Task: estimate the r2SCAN on PBEsol geometries result for randomly distributed substitutional Pd on Ru sites in Ru (ruthenium) (space group P63/mmc, No. 194) (N_defects/N_sites = 3.1/100).
Answer: approximate relative contribution of ruthenium to the PDOS at EF 98 % and approximate relative contribution of palladium to the PDOS at EF 2 %

Q: What does r2SCAN on PBEsol geometries give for randomly distributed substitutional Sb on Si sites in TiSi2 (titanium disilicide) (space group Fddd, No. 70) (concentration 18% on the silicon sublattice, 11.9 per 100 sites overall)?
A: The approximate relative contribution of titanium to the PDOS at EF is 81 %, the approximate relative contribution of silicon to the PDOS at EF is 15 % and the approximate relative contribution of antimony to the PDOS at EF is 5 %.

Q: What does PBEsol give for randomly placed interstitial B atoms in Co (space group P63/mmc) (3.1 per 100 lattice sites, begun with parallel moments)?
A: The approximate relative contribution of cobalt to the PDOS at EF is 100 % and the approximate relative contribution of boron to the PDOS at EF is 0.0 %.

Task: estimate the r2SCAN on PBEsol geometries result for randomly placed Cu atoms on Ti sites in TiN (space group Fm-3m) (12.0 per 100 lattice sites, or 24% of the Ti sites).
Answer: approximate relative contribution of titanium to the PDOS at EF 70 %, approximate relative contribution of nitrogen to the PDOS at EF 15 % and approximate relative contribution of copper to the PDOS at EF 15 %